First-principles data

Crystal; Space group; Case; Method; Calculated band gap [eV]
TlAgSe; P4/nmm; on the lattice of KAgSe; r²SCANh; 1.0